DFT results

Q: What does rev-vdW-DF2 give for atomic I adsorbed on Rh(111) precovered with 7.0 Cl per nm² (1.01 nm² cell)?
A: The total net Bader charge summed over the adsorbate atoms is 0.14 e, the ΔΦ (after minus before adsorption) is 0.19 eV and the upper end of the adsorbate's harmonic vibrational spectrum is 138 cm-1.

Q: What does rev-vdW-DF2 give for SiBr on Si-precovered (15.6 nm⁻²), Si-terminated NbSi2(10-12) (supercell area of 1.53 nm²) (remark: the surface itself rearranges; an adsorbed state may be short-lived; the layer has a lower arrangement that the search missed; the layer is metastable)?
A: The total net Bader charge summed over the adsorbate atoms is 0.03 e, the ΔΦ (after minus before adsorption) is 0.06 eV and the upper end of the adsorbate's harmonic vibrational spectrum is 459 cm-1.

Task: estimate the rev-vdW-DF2 result for CH3C(CH3)CH3 adsorbed on the (100) facet of NiAl with Al as the terminating layer.
Answer: total net Bader charge summed over the adsorbate atoms -0.79 e, ΔΦ_ads at an area of 1.0 nm² per adsorbate -0.18 eV and upper end of the adsorbate's harmonic vibrational spectrum 2955 cm-1

Q: What does rev-vdW-DF2 give for Ru(C2H5)F4 adsorbed on Al/Ru-terminated RuAl(110) (remark: some starts fell apart, so it may be short-lived)?
A: The total net Bader charge summed over the adsorbate atoms is -2.13 e, the ΔΦ_ads at an area of 1.01 nm² per adsorbate is -0.27 eV and the upper end of the adsorbate's harmonic vibrational spectrum is 3048 cm-1.

Q: What does rev-vdW-DF2 give for HCOO adsorbed on Mo(110) precovered with 2.9 (CH3)3CN per nm² (1.75 nm² cell)?
A: The total net Bader charge summed over the adsorbate atoms is -1.35 e, the ΔΦ (after minus before adsorption) is 0.02 eV and the upper end of the adsorbate's harmonic vibrational spectrum is 3027 cm-1.